SiC0.282 glass (density 2.515 g/cm³) by r²SCAN+rVV10 (remark: a learned potential made the glass) => scalar pressure P -2.6 GPa
amorphous silicon-boron-carbon (19 at.% Si, 17 at.% B and 64 at.% C, 2.982 g/cc) by r²SCAN+rVV10 (remark: a learned potential made the glass) => scalar pressure P 9.9 GPa
silicon-oxygen glass (91 at.% Si and 9 at.% O, density 2.122 g/cm³) by r²SCAN+rVV10 (remark: a learned potential made the glass) => scalar pressure P -2.8 GPa
amorphous C72Si20H8 at 2.715 g/cm³ by r²SCAN+rVV10 (remark: a learned potential made the glass) => scalar pressure P 5.1 GPa
SiB12.833C2N0.833 glass (density 1.938 g/cm³) by r²SCAN+rVV10 (remark: a learned potential made the glass) => scalar pressure P -7.1 GPa
Si0.177C0.823:H glass (21 at.% H, density 1.864 g/cm³) by r²SCAN+rVV10 (remark: a learned potential made the glass) => scalar pressure P -0.7 GPa
Si0.493B0.288N0.219:H glass (27 at.% H, density 2.011 g/cm³) by r²SCAN+rVV10 (remark: a learned potential made the glass) => scalar pressure P 0.8 GPa
Si0.833N0.167:H glass (40 at.% H, density 1.798 g/cm³) by r²SCAN+rVV10 (remark: a learned potential made the glass; the alloy has partly unmixed) => scalar pressure P 0.5 GPa
Si0.495C0.505:H glass (7 at.% H, density 2.672 g/cm³) by r²SCAN+rVV10 (remark: a learned potential made the glass) => scalar pressure P -7.1 GPa
SiN1.222 glass (density 2.8 g/cm³) by r²SCAN+rVV10 (remark: a learned potential made the glass) => scalar pressure P -9.3 GPa
SiB0.065N0.234 glass (density 2.387 g/cm³) by r²SCAN+rVV10 (remark: a learned potential made the glass) => scalar pressure P -1.2 GPa
C:H glass (7 at.% H, density 2.508 g/cm³) by r²SCAN+rVV10 (remark: a learned potential made the glass) => scalar pressure P 1.2 GPa
Si:H glass (5 at.% H, density 2.381 g/cm³) by r²SCAN+rVV10 (remark: a learned potential made the glass) => scalar pressure P 3.1 GPa
Si:H glass (45 at.% H, density 2.042 g/cm³) by r²SCAN+rVV10 (remark: a learned potential made the glass) => scalar pressure P 6.4 GPa
SiC1.857 glass (density 2.462 g/cm³) by r²SCAN+rVV10 (remark: a learned potential made the glass) => scalar pressure P -3.9 GPa
Si0.408C0.592:H glass (29 at.% H, density 2.034 g/cm³) by r²SCAN+rVV10 (remark: a learned potential made the glass) => scalar pressure P -3.2 GPa
amorphous Si73H27 at 2.090 g/cm³ by r²SCAN+rVV10 (remark: a learned potential made the glass) => scalar pressure P 2.3 GPa
amorphous B45Si39H16 at 1.946 g/cm³ by r²SCAN+rVV10 (remark: a learned potential made the glass) => scalar pressure P -1.7 GPa
SiC0.556N0.667 glass (density 2.381 g/cm³) by r²SCAN+rVV10 (remark: a learned potential made the glass) => scalar pressure P -9.7 GPa
Si0.292C0.708:H glass (28 at.% H, density 2.037 g/cm³) by r²SCAN+rVV10 (remark: a learned potential made the glass; the alloy has partly unmixed) => scalar pressure P -0.3 GPa
SiB7.5N4 glass (density 2.116 g/cm³) by r²SCAN+rVV10 (remark: a learned potential made the glass) => scalar pressure P -3.3 GPa
amorphous C42B33H25 at 2.004 g/cm³ by r²SCAN+rVV10 (remark: a learned potential made the glass) => scalar pressure P 2.8 GPa
B0.792N0.208:H glass (23 at.% H, density 2.078 g/cm³) by r²SCAN+rVV10 (remark: a learned potential made the glass) => scalar pressure P 4.2 GPa
Si0.639N0.361:H glass (17 at.% H, density 2.178 g/cm³) by r²SCAN+rVV10 (remark: a learned potential made the glass) => scalar pressure P -1.8 GPa